Li₃ScBr₆ [C2] by Slack's formula on r2SCAN's elastic constants -> κL (Slack, 300 K) 1.2 W/mK